Q: What does DFT (r2SCAN) give for monoclinic CaSO3 [P21/c, no. 14]?
A: The magnetic moment is 0.00 μ_B/atom.